Calculated properties

Compound & Space group & Case & Theory & Remark & Result \\
\hline
a Ga dangling bond (backed by two As and one O) near the interface of Al2O3 on cation-terminated In0.5Ga0.5As(001) & - & 0.5 Å into the In0.5Ga0.5As from interface 2, the lower cation-terminated (001) face of In0.5Ga0.5As against Al2O3, total charge 0, reaction: Ga-H + NH3 → Ga-NH2 + H2 & r2SCAN & one path at one site in one model; not checked against measurements & energy of the initial state with respect to a lone neutral passivated site and a free NH3 molecule -0.30 eV; E(TS) w.r.t. isolated passivated site (q = 0) + gas-phase NH3 1.12 eV; energy of the final configuration relative to an isolated uncharged passivated centre and one NH3 molecule in vacuum -0.08 eV \\
In solute at the Σ9(114)[1-10] STGB in fcc Cu & - & Cu-site substitution at the loosest site, GB area per solute 1.08 nm² & r2SCAN & this method missed its lab check & energy change on moving the solute from a substitutional site in bulk Cu to the segregation site -0.62 eV \\
rutile tin(IV) oxide & P42/mnm & point defect Al_Sn, M_tot = 2 μ_B at q = +1, M_tot = 1 μ_B at q = 0 & DD-r2SCAN & such values missed their lab check & Eem for electron capture at q = +1 (vertical, if radiative) 1.69 eV; vertical absorption energy for exciting a valence band electron to the defect at charge +1 2.30 eV \\
TaN (WC prototype), (11-21) twin boundary, O interstitial & - & one impurity atom per 0.66 nm² & r2SCAN & not checked against measurements; the host has moments that may be an artifact & Rice-Wang ΔW_sep per solute, no solute migration to a better surface site after cleavage (< 0 embrittling) -3.16 eV; change in ideal work of separation per area, solute remaining where cleavage leaves it -0.77 J/m²; ΔE_seg,FS of an interstitial solute from bulk TaN, no solute repositioning after cleavage (negative if bound) -4.40 eV \\
hydroxylated ZnO (wurtzite) (0001), 5.6 bridging OH/nm^2 & - & reaction O-Sn(iPr)(NMe2)2* + H2O → O-Sn(iPr)(NMe2)(OH)* + HNMe2 (co-reactant's ligand exchange; following O-H* + Sn(iPr)(NMe2)3 → O-Sn(iPr)(NMe2)2* + HNMe2; the grafted Sn is bonded to one O and one OH of the surface), periodic surface cell, 1.08 nm² & r2SCAN+rVV10 & the polar slab has an unscreened field & zero-point correction to Ea from the adsorbed state -0.11 eV; ΔZPE of the transition state relative to the separated reactants 0.02 eV; zero-point vibrational contribution to ΔE_ads in the pre-reaction state 0.13 eV; ZPE(separated products) − ZPE(separated reactants) 0.12 eV \\
a single S adatom on Mg(0001) & - & - & RPBE & the same calculation in r2SCAN+rVV10 missed its lab check on barriers & Ea for hopping along the fast-diffusion direction 0.278 eV \\
amorphous SiO2 network averaging 1/6 OH group per Si atom (model stoichiometry Si36O75H6) & - & reaction Si-OH + HBr → Si-Br + H2O of one molecule with one Si-OH bond, at one 1.61 Å bond picked as typical, with the attacked Si bonded to 4 O, and the leaving O to 1 H and 1 Si at an angle of 120° to the bond, at the transition state & r2SCAN+rVV10 & the glass is a bond-switching model; leaves out any barrier to the bond's final parting & Si–O distance (attacked atom to leaving atom) 1.72 Å; r(Si_attacked–Br_molecule) 3.00 Å; d(Br_molecule–H_transferred) 1.84 Å; O(leaving)–H(transferred) distance 1.10 Å \\
baddeleyite-type hafnium dioxide & - & V_O–W_Hf center, charge 0, spin 1, on the O site with 4 Hf at a mean 2.20 Å, about C1 symmetry, nucleus: Hf with 6 O at 2.02 to 2.24 Å, 3.36 Å from the atom with the most spin & HSE06 & hardly checked against measurements for such a metal; the isotropic part lacks core polarization & ¹⁷⁷Hf A-tensor eigenvalue of smallest magnitude -9.98 MHz; ¹⁷⁷Hf HFC principal value Aii (second largest in magnitude) -10.9 MHz; ¹⁷⁷Hf A-tensor eigenvalue of largest magnitude -12.2 MHz \\
an N vacancy near the interface of Si3N4 on the polar faces of Al0.25Ga0.75N & - & 5.8 Å into the Al0.25Ga0.75N from interface 2, the N face, (000-1), of Al0.25Ga0.75N against Si3N4, total charge +2, reaction: H in the N vacancy → the vacancy + H on a nearby anion & r2SCAN + harmonic transition-state theory & one path at one site in one model; the products have a lower arrangement; only H's modes are counted; no tunnelling; not checked against measurements & reverse H/D kinetic isotope effect at 125 °C 4.0; reverse H/D kinetic isotope effect at 400 °C 2.4 \\
amorphous indium gallium zinc oxide with an atomic ratio of In:Ga:Zn = 3:2:1 & - & O atom (bonded to 1 In, 1 Ga and 1 Zn; 2.73 Å from the defect) at an O vacancy (charge +2; the missing O was bonded to 1 In, 2 Ga and 1 Zn; nearest metals In at 2.3 Å, Ga at 2.3 Å, Ga at 2.4 Å, Zn at 2.9 Å and Ga at 3.0 Å) & r2SCAN & such values missed their lab check; a learned potential made the glass & ¹⁷O C_Q 5.70 MHz; quadrupole asymmetry parameter η 0.80 \\
amorphous In-Ga-Zn oxide (In:Ga:Zn = 2:1:2) & - & O atom (bonded to 2 In, 1 Ga and 1 Zn; to 2 In and 1 Ga without the defect; 3.68 Å from the defect) at interstitial H (charge -1; as a hydroxyl; nearest metals Ga at 2.3 Å, Zn at 2.4 Å, In at 2.9 Å, Zn at 3.1 Å and In at 3.3 Å) & r2SCAN & such values missed their lab check; a learned potential made the glass; the structure isn't a minimum in HSE06; metals trap two of the electrons, and in HSE06 such forms are almost never as stable as charge +1; includes a lasting rearrangement of the glass & ¹⁷O C_Q 3.21 MHz; quadrupole asymmetry parameter η 0.58 \\
rhombohedral bismuth triselenide & R-3m & point defect Al_i, chemical potentials referenced to the elemental phases & HSE06 & a lower state may be missing; not checked against measurements & formation energy ΔEf with the Fermi level at the center of the bandgap -1.63 eV; q minimizing the formation energy E_f(q) at EF = Eg/2 above the VBM 3 e; E_form at the VBM (q = +3) -2.89 eV \\
splitting of In(OH)2(H2O)-OIn(OH)2(H2O) (model cluster for In2O3) at its In–O bond by aqueous HF with two etchant molecules taking part & - & via initial addition of the incoming ligand to the metal, 1 M etchant as a preformed complex, 3 added explicit waters & PBE0-D3(BJ)/SMD//B3LYP-D4 & this method missed its lab check; the metal has fewer neighbors than in many solids, so may react far more easily than its film; the metal may hold too few waters; ωB97M-V's barriers on metals are below measured ones; forms with a further bridge, which can be much lower, were left out & maximum Gibbs energy rise from the reactants or any minimum to a later transition state at 25 °C 36.8 kJ/mol; log₁₀(k_TST/s⁻¹) per bond (25 °C, [preassociated etchant] = 1 M) 6.4 \\
gaseous ScCp2Cl & - & at 10 Pa with 100 Pa N2 as the bath gas & unimolecular rate theory on CCSD(T)//PBE0-D3(BJ) & the same calculation in ωB97M-V missed its lab check on main-group rates; faster routes may be missing; the program warned about an electronic state & upper-limit log10 k_tot (k_tot in s⁻¹), single-step unimolecular dissociation, all channels, 100 °C -42.6; upper-limit log10 k_tot (k_tot in s⁻¹), single-step unimolecular dissociation, all channels, 200 °C -27.6; upper-limit log10 k_tot (k_tot in s⁻¹), single-step unimolecular dissociation, all channels, 300 °C -18.1; upper-limit log10 k_tot (k_tot in s⁻¹), single-step unimolecular dissociation, all channels, 400 °C -12.3; temperature giving an upper bound of 0.01 s⁻¹ on the total first-order rate constant for one-step unimolecular decomposition 715 °C \\
amorphous indium gallium zinc oxide with an atomic ratio of In:Ga:Zn = 2:1:1 & - & O atom (bonded to 2 In, 1 Ga and 1 Zn; 3.83 Å from the defect) at interstitial H (charge +1; as a hydroxyl; nearest metals Zn at 2.5 Å, In at 2.6 Å, Zn at 2.7 Å, Ga at 2.9 Å and Zn at 2.9 Å) & r2SCAN & not checked against measurements; a learned potential made the glass; includes a lasting rearrangement of the glass; without the cell's charged background, about 0.2 eV higher per unit of positive charge; with the core hole its sign may differ & ΔEB(O 1s, initial state) with respect to the pristine-film O average 0.43 eV; O 1s binding energy shift without final-state effects, relative to the same atom in the absence of the defect 0.04 eV \\
one H2 molecule on free-standing graphene with a divacancy whose 4 rim atoms each carry one H & - & - & transition-state theory on rev-vdW-DF2 on r2SCAN+rVV10 geometries & not checked against measurements; rough, by a factor of ten or more; no tunnelling & common logarithm of the passage rate in s⁻¹ through one opening from gas at 1 bar and 25 °C -36.6; common logarithm of the passage rate in s⁻¹ through one opening from gas at 1 bar and 400 °C -12.3 \\
a-In-Ga-O (cation ratio In:Ga = 1:2) & - & Ga atom (bonded to 5 O; 3.37 Å from the defect) at an O vacancy with one H 4.3 Å away (charge +1; as H on metal; the missing O was bonded to 1 In and 2 Ga; the metals nearest to the vacant site are Ga at 1.9 Å, In at 2.0 Å, Ga at 2.3 Å, In at 2.9 Å and Ga at 3.5 Å) & r2SCAN & not checked against measurements; a learned potential made the glass; without the cell's charged background, about 0.2 eV higher per unit of positive charge; with the core hole its sign may differ & ΔEB(Ga 1s, initial state) with respect to the pristine-film Ga average -0.02 eV; Ga 1s binding energy shift without final-state effects, relative to the same atom in the absence of the defect -0.38 eV \\
gaseous TaH2F2 & - & name: difluorodihydridotantalum & G0W0@ωB97X-D3(BJ)//ωB97X-D3(BJ) & not checked against measurements & BE of occupied level 7 (levels counted from the highest, degeneracies grouped) 16.6 eV; BE of occupied level 8 (levels counted from the highest, degeneracies grouped) 17.4 eV; BE of occupied level 9 (levels counted from the highest, degeneracies grouped) 36.2 eV; BE of occupied level 10 (levels counted from the highest, degeneracies grouped) 37.0 eV \\
cation-codoped polar orthorhombic ZrO2 containing Mg (6.25% of cation sites) and Ta (12.5% of cation sites) & - & fully relaxed, one Zr26Ta4Mg2O64 special quasirandom structure (SQS), single-domain, x_1 along the long axis and x_3 along P, with P referenced to fluorite & r2SCAN+rVV10 & not checked against measurements & second-order elastic constant C44 82 GPa; second-order elastic constant C55 81 GPa; second-order elastic constant C66 118 GPa \\
amorphous indium gallium zinc oxide with an atomic ratio of In:Ga:Zn = 10:1:1 & - & O atom (bonded to 3 In and 1 Zn; to 4 In without the defect; 3.87 Å from the defect) at interstitial H (charge +1; as a hydroxyl; nearest metals Zn at 2.5 Å, In at 2.8 Å, In at 2.9 Å, In at 2.9 Å and In at 3.0 Å) & r2SCAN & not checked against measurements; a learned potential made the glass; without the cell's charged background, about 0.2 eV higher per unit of positive charge; with the core hole its sign may differ & ΔEB(O 1s, initial state) with respect to the pristine-film O average 0.07 eV; O 1s binding energy shift without final-state effects, relative to the same atom in the absence of the defect 0.09 eV \\
a-Ga-Zn-O (cation ratio Ga:Zn = 2:1) & - & O atom (neighbours Ga at 1.85 Å (which has 4 O), Ga at 1.87 Å (4 O), Ga at 1.92 Å (4 O); 3.99 Å from the defect) at an O vacancy (charge +2; the missing O was bonded to 2 Ga and 1 Zn; nearest metals Ga at 2.1 Å, Zn at 2.1 Å, Ga at 2.5 Å, Zn at 2.8 Å and Ga at 3.1 Å) & r2SCAN with a full core hole & such values missed their lab check; a learned potential made the glass; includes a lasting rearrangement of the glass & O K-edge XANES onset shift (same atom, with defect minus without) 0.51 eV; E_centroid(with defect) − E_centroid(without defect) for the same atom's O K-edge absorption 0.08 eV \\
(2×1) Si(100) with H on every dimer atom, one each & - & etch step (*Si)Si(OH)3 + H2O(g) + H2O(g) → *SiH + H2O(g) + Si(OH)4(g) (H2O breaking the last Si-Si back bond, with a second H2O as the proton's relay; once the site has reacted with 2 H2O), 1.18 nm^2 surface supercell & RPBE//r2SCAN+rVV10 & not checked against measurements & joint adsorption energy of both molecules prior to reaction, with negative values for bound states -0.45 eV; overall reaction energy, separated reactants to separated products -1.63 eV; E(adsorbed products) − E(separated reactants) -1.52 eV; E_des of both gaseous products -0.11 eV \\
α-quartz SiO2(10-10) with 7.6 vicinal silanols per nm², after adsorbing 4.6 HCl per nm² & - & 1.31 nm^2 surface supercell & r2SCAN+rVV10 & - & vacuum level offset between the modified and unmodified surfaces (modified minus unmodified), referenced to the bulk-like region of the slab 0.31 eV \\
the reaction ZrCp2Cl2* + H* → ZrCp2Cl* + HCl* on Al-terminated D023-ZrAl3(110) & - & - & r2SCAN+rVV10//rev-vdW-DF2 & the same calculation in rev-vdW-DF2 missed its lab check; the path's real top is probably higher; only an estimate, as no saddle converged & activation barrier with respect to the separately adsorbed reactants 1.81 eV \\
CH3C(CH2)NH2* → CH2C(CH2)NH2* + H* on the Ni/Si-terminated NiSi(010) surface (lattice parameters b < a < c) & - & - & harmonic transition-state theory on optB88-vdW//rev-vdW-DF2 & the same calculation in rev-vdW-DF2 missed its lab check on barriers; a much lower path may exist & log10 of the forward rate constant in s⁻¹ at 200 °C -1.1; log10 of the forward rate constant in s⁻¹ at 300 °C 1.5; log10 of the forward rate constant in s⁻¹ at 400 °C 3.3; 300 °C reverse rate constant per site at unit coverages, log10(k/s⁻¹) 2.2; base-10 logarithm of the reactive sticking coefficient at 300 °C 0.0 \\
CaMgSi2O6 in the amorphous state & - & reaction Mg-O + NH3 → Mg-NH2 + H-O of one molecule with one Mg-O bond, at one 2.01 Å bond picked for a low transition state, with the attacked Mg bonded to 4 O, and the leaving O to 1 Si, 2 Mg and 1 Ca at angles of 87°, 113° and 126° to the bond & rev-vdW-DF2 on r2SCAN+rVV10 geometries & barely checked against measurements; a learned potential made the glass; other bonds change too; probably about 0.2 eV too low, to judge by coupled cluster on molecules; the search is unsure in glasses with a metal & TS energy (relative to the isolated molecule and bare glass) 1.14 eV; activation energy relative to the molecule's lowest-energy state next to the bond 1.48 eV \\
formation of [Hf(C2H3NO2)(OH)4]²⁻ and 2 H2O from [Hf(OH)6]²⁻ and C2H5NO2 in aqueous solution & - & ligand, in any protonation state: acetohydroxamate & PBE0-D3(BJ)/SMD//B3LYP-D4 with no outer waters & not checked against measurements, and ωB97M-V/SMD's mean absolute error on binding constants is 9.3 log units & log10 equilibrium constant (25 °C) 6.3 \\
uncovered GaSb (110) crystal face & - & etch step *SbH + HCl(g) → Cl (on 1 Ga) + *SbH-H (HCl splitting its H-Cl bond; once the site has reacted with 1 HCl), supercell cross-section 1.58 nm² & r2SCAN+rVV10 & - & ZPE(TS) − ZPE(adsorbed reactant) -0.09 eV; ZPE(TS) − ZPE(separated reactants) -0.06 eV; vibrational zero-point correction to ΔE_ads of the unreacted molecule 0.03 eV; ZPE(product) − ZPE(separated reactants) 0.01 eV \\
reactant complex of the gas-phase ligand exchange MoO2I2 + Al(N(CH3)2)3 → MoO2(N(CH3)2)I + Al(N(CH3)2)2I & - & singlet state & ωB97X-D3(BJ) & - & interatomic distance R(Mo-I) for the bond cleaved during the reaction 2.67 Å; Mo-I Mayer bond order (bond broken by the reaction) 1.10; interatomic distance R(Al-N) for the bond cleaved during the reaction 1.98 Å; Al-N Mayer bond order (bond broken by the reaction) 0.52; Mo-N internuclear distance for the bond formed in going from reactants to products 2.17 Å; Mo–N Mayer BO (bond made in the reaction) 0.65 \\
Si0.5Ge0.5(100)-2×1 with one H saturating the dangling bond of each dimer atom & - & etch step (*Ge)(*Si)(*SiH)GeH + HF(g) → (*Si)(*SiH)GeHF + *GeH (HF breaking the Ge-Ge back bond), bond cleavage at the Ge initially bound to H (1.54 Å), Si (2.40 Å), Si (2.46 Å) and Ge (2.44 Å), the broken bond being 2.44 Å long, 1.22 nm² cell & transition-state theory on rev-vdW-DF2//r2SCAN+rVV10 & r2SCAN+rVV10 missed its lab check on barriers; one random arrangement of the alloy & log10 reaction rate (s⁻¹ per free site, from gas, 1 Torr, 25 °C) -20.0; log10 reaction rate (s⁻¹ per free site, from gas, 1 Torr, 250 °C) -10.0; log10 reaction rate (s⁻¹ per free site, from gas, 1 Torr, 600 °C) -4.7; decadic logarithm of the barrier-crossing rate constant in s⁻¹ from the adsorbed state at 25 °C -14.0; decadic logarithm of the barrier-crossing rate constant in s⁻¹ from the adsorbed state at 250 °C -2.9 \\
acid ionization [Pt(C3H2O4)(H2O)2](aq) ⇌ H⁺(aq) + [Pt(C3H2O4)(OH)(H2O)]⁻(aq) & - & ligand, in any protonation state: malonate & r2SCAN-D4/SMD//B3LYP-D4 with no outer waters and a literature proton hydration energy & the same calculation in ωB97M-V/SMD missed its lab check; the method's mean absolute error on like measurements is 4.0 log units; a structure keeps a stray imaginary mode & acid dissociation exponent at 25 °C 4.0 \\
HfZrO4 & Pc & Si on Hf's site next to W on Hf's site, polar orthorhombic phase, Hf and Zr in alternate (001) planes, charge +1, spin 1/2, about C1 symmetry, nucleus: W with 7 O at 1.87 to 2.36 Å, part of the defect and with the most spin & PBEsol on HSE06 geometries & transition-metal guests' couplings missed their lab check; much of the isotropic part may be the PAW potential's error; the PAW potential made test molecules' isotropic parts too large; the orbital term is left out, and may be large; the isotropic part lacks core polarization & isotropic component of the ¹⁸³W hyperfine interaction -114 MHz \\